Compound & Space group & Case & Functional & Computed min. direct gap [eV] \\
\hline
HfGeO$_4$ & I4$_1$/a & (101) slab, 8.8 Å film & HSE06 & 5.089 \\
TiSnS$_4$ (titanium tin sulfide) & P2$_1$/c & (001) slab, 12.2 Å film & HISS & 1.183 \\